Within MACE-MPA-0 (machine-learned potential), ordered Mg0.5Zn0.5O (space group Cm) (-1% biaxial strain in the (010) plane) is found to have an energy relative to the unstrained cell of 1.317 meV/atom and a mean in-plane stress, positive in tension of -1.697 GPa. TiO2 (space group P6222) (+2% biaxial strain in the (10-10) plane, other dimensions held) was studied in optB88-vdW, where its energy relative to the unstrained cell equals 8.089 meV/atom and its mean in-plane stress, positive in tension equals 3.228 GPa. Within DFT (PBEsol), β-Ge3N4 (space group P63/m) (started as P63) (remark: doubtful: it includes the strain energy of another functional's geometry) is found to have an energy relative to the P63/m structure of 0.03 meV/atom. In3GaP4 (space group P3m1) (+2% uniaxial strain along [1-100], other dimensions held) was studied in r2SCAN meta-GGA, where its energy relative to the unstrained cell equals 3.654 meV/atom and its uniaxial stress, positive in tension equals 2.403 GPa. SSiSr3 (space group P3m1) was studied in r²SCAN+SOC (remark: doubtful: it includes the strain energy of another functional's geometry), where its formation energy equals -0.91 eV/atom. Within BLYP, AlNi2O6V (space group R3) (remark: doubtful) is found to have a hole mass (harmonic mean over directions) of 2.081 m_e. Within DFT (PBE), Ta3Se8 (space group R-3) (on the lattice of Ir3Se8) is found to have a density of states within about 0.4 eV of the Fermi level of 0.543 states/eV per atom. CsCl-type AlPd (-0.8% uniaxial strain along [110]) was studied in DFT (PBEsol), where its lowest optical phonon at the zone centre (negative if imaginary) equals 235.0 cm⁻¹. Mn3Na2O16Te3 (space group C2) was studied in PBE+U, where its net magnetic moment equals 0.38 μB/atom. Measurements on unstrained FLi (Fm-3m) find a band gap of 13.6 eV (direct, at zone centre). Within DFT (PBEsol), FLi (-0.5% uniaxial strain along [001]) is found to have a theoretical smallest direct gap of 9.143 eV. Within PET-MAD-S 1.6 (machine-learned potential), AuCuSn2 (space group P-3m1) (-3% uniaxial strain along [1-100]) is found to have an energy relative to the unstrained cell of 3.642 meV/atom and a uniaxial stress, positive in tension of -1.831 GPa. Within WC, layered Li2MnO3 (+1.6% uniaxial strain along [010]) is found to have a net magnetic moment of 0.00 μB/atom. Within PW91, AsIn3P2 (space group Imm2) is found to have a formation energy of -0.25 eV/atom. Co3Cu3Sn2 (space group R3m) was studied in PET-OMat-S (machine-learned potential), where its formation energy equals 0.12 eV/atom. Within DFT (PBE), CrDySi2Sm (space group C2/m) is found to have a formation energy of -0.55 eV/atom. Within PET-OMAD-S (machine-learned potential), InN4Sc2Y (space group Pmm2) (+2% biaxial strain in the (001) plane, other dimensions held) is found to have an energy relative to the unstrained cell of 12.88 meV/atom and a mean in-plane stress, positive in tension of 8.013 GPa.